Calculated properties

YAlO2S (space group P4mm, tetragonal), neutral V_O, 40-site supercell
functional: sX-LDA
remark: doubtful
theoretical largest E_g near the Fermi energy: 2.073 eV

Ba3Sc2WO9 (space group P-3m1), neutral Sc interstitial, 30-atom cell
functional: hybrid DFT (HSE06)
theoretical largest E_g near the Fermi energy: 2.454 eV
theoretical E_gap (HOMO-LUMO): 0.000 eV

MoSCl3 (space group P-1, triclinic)
functional: DFT (LDA)
remark: doubtful
theoretical largest E_g near the Fermi energy: 0.525 eV

FeC6N6H8O2 (space group C2/m, monoclinic), F_O, sublattice concentration 1/4
functional: hybrid DFT (HSE06)
remark: doubtful
theoretical largest E_g near the Fermi energy: 1.337 eV